Computed values

YNb$_{2}$O$_{6}$ (#12), (110) surface plane / r2SCAN+rVV10 / surface energy: 1.0 J/m²